Compound & Space group & Case & Theory & Remark & Result \\
\hline
SbVO4 & I41/a & - & DFT-PBEsol & - & hole mass (harmonic mean over directions) 0.856 m_e; highest zone-centre vibration of the computed cell 768.5 cm⁻¹ \\
LaAg2Al3 & P6/mmm & neutral Al antisite on the Ag site, pure-element reservoirs, 36-atom supercell & PET-OMAD-S (machine-learned potential) & - & defect formation energy 0.54 eV \\
MnGe4Se5 & I4 & (110) surface, 12.3 Å film & DFT-r2SCAN & doubtful: it includes the strain energy of another functional's geometry & surface energy 0.20 J/m2 \\
VRh4Pt4(100) & I4/mmm & slab thickness = 8.1 Å & DFT-r2SCAN & - & mean distance to the nearest neighbour 2.598 Å; distance between the film's outermost nuclei 6.682 Å; shortest distance between two atoms 2.525 Å \\
MnFe4B2P & Fmmm & - & DFT-PBEsol & - & lattice constant a 7.650 Å; lattice constant b 7.653 Å; lattice constant c 10.10 Å \\
Tl2Cu2SnSe4(110) & Fmm2 & slab thickness = 16.0 Å & DFT-PBEsol & - & surface energy 0.18 J/m2 \\
CaYAgS3 & C2/m & S-site As (next to 4 Ag and 2 Y), on 1 of 18 sublattice sites & mBEEF & doubtful: it includes the strain energy of another functional's geometry & substitution energy 1.81 eV \\
Cu2GeS3 (copper germanium sulphide) & Cmc21 & (110) slab, slab thickness = 11.1 Å & DFT (LDA) & - & electron affinity 4.58 eV \\
Mg15Sb & P-6m2 & neutral Ar interstitial, 48-atom cell, Sb-rich & r2SCAN+SOC & doubtful: it includes the strain energy of another functional's geometry & defect formation energy 4.64 eV \\
TaRuAu & I4mm & (110) surface, 7.0 Å film & DFT-HSE06 & - & calculated band gap 0.00 eV \\
Ga3Al2N2P3(100) & I-4m2 & slab thickness = 7.2 Å & r2SCAN+D3(BJ) & - & electron affinity 4.10 eV \\
Ga2TeSe & P3m1 & sheet, 3 layers & r2SCAN+D3(BJ) & doubtful & electron affinity 3.67 eV \\
W2Mo2S5Te3 & Pm & neutral W antisite on the Mo site (next to 4 S and 2 Te), cell size N_atoms = 24 & r2SCAN+rVV10 & - & calculated widest gap near the Fermi level 0.695 eV; calculated gap between filled and empty levels 0.695 eV \\
Au2PdSn & I-4m2 & - & DFT-HSE06 & doubtful: it includes the strain energy of another functional's geometry & energy of formation -0.26 eV/atom \\
CoAg2Al2 & R3m & (11-20) surface, 8.4 Å film & r2SCAN+rVV10 & - & density of states within about 0.2 eV of the Fermi level 0.429 states/eV per atom; spin polarisation near the Fermi level -11.01 %; largest spin moment on one atom 1.878 μB \\
Ra2Sn & Fm-3m & - & DFT-HSE06 & - & calculated smallest direct gap 0.518 eV \\
ScAuIn & P-6m2 & - & DFT-r2SCAN & - & lattice constant a 4.674 Å; lattice constant c 3.266 Å; density 9.587 g/cm³; mean distance to the nearest neighbour 2.850 Å; shortest distance between two atoms 2.698 Å \\
Na2AgTlF6 & R3 & Tl-site In, on 1 of 4 sublattice sites & WC & doubtful: it includes the strain energy of another functional's geometry & substitution energy -2.73 eV \\
trirutile MgBi2O6 & - & Bi-site Re, on 1 of 8 sublattice sites & DFT-PBEsol & - & calculated gap between filled and empty levels 0.000 eV \\
InGa3Se4 & - & neutral Se monovacancy (site 2 of 4) in a sheet, cell size N_atoms = 32 & DFT-HSE06 & doubtful & electron affinity 4.45 eV \\
Tl2HfSe3 & P21/m & - & HISS+SOC & - & calculated band gap 0.92 eV \\
GeSiCSn & Pmm2 & - & BEEF-vdW & doubtful: it includes the strain energy of another functional's geometry & energy of formation 0.50 eV/atom \\
Mg3La3PdIn2 & P-62m & - & BEEF-vdW & doubtful: it includes the strain energy of another functional's geometry & energy of formation -0.47 eV/atom \\
CaNb2O6 (calcium metaniobate) & C2/m & neutral Ca monovacancy, pure-element reservoirs, 36-atom supercell & DFT-r2SCAN & - & defect formation energy 11.78 eV \\